{"formula": "triclinic Ca3PtZn3", "sg": "P-1, no. 2", "case": "Pt-site Fe (Fe_Pt), sublattice concentration 1/4", "xc": "DFT (PBEsol)", "substitutional energy [eV]": 2.98}
{"formula": "Cr2GaC MAX phase", "xc": "MVS", "DOS within ~0.4 eV of EF [states/eV per atom]": 0.928}
{"formula": "rhombohedral FrPbF3", "sg": "R3c, no. 161", "case": "Pb-site Sn (Sn_Pb), sublattice concentration 1/6", "xc": "DFT (r2SCAN)", "remark": "doubtful: the cell isn't fully relaxed", "substitutional energy [eV]": 0.48}
{"formula": "trigonal Nb3V2C2N3", "sg": "P3m1, no. 156", "case": "neutral vanadium-on-Nb antisite (site 3 of 3), supercell of 40 atoms", "xc": "DFT (r2SCAN)", "mean outward displacement of first-shell atoms from the defect site [Å]": -0.045, "maximum host-atom displacement Δr_max [Å]": 0.053}
{"formula": "triclinic In4AlP2As3", "sg": "P1, no. 1", "case": "In-site Ge (Ge_In) (site 2 of 4), sublattice concentration 1/12", "xc": "DFT (r2SCAN)", "cell length a [Å]": 4.187, "b [Å]": 5.918, "lattice parameter c [Å]": 11.10, "average of the 4 shortest interatomic distances from the doping site [Å]": 2.480, "atomic volume change ΔΩ/Ω0 [%]": -0.416}
{"formula": "cubic Y2PdAg", "sg": "Fm-3m, no. 225", "xc": "hybrid DFT (HSE06)", "DOS within ~0.4 eV of EF [states/eV per atom]": 0.561}
{"formula": "MnIr3Al2", "sg": "P-3m1", "xc": "PBEsol+DMFT", "max. long-lived d moment (PM state) [Bohr magnetons]": 3.674, "maximum equal-time d-shell moment [Bohr magnetons]": 3.820}
{"formula": "Ta3Sn", "sg": "P4/mmm", "case": "neutral Sn vacancy, 32-atom cell", "xc": "r2SCAN+SOC", "DOS within ~0.4 eV of EF [states/eV per atom]": 0.672}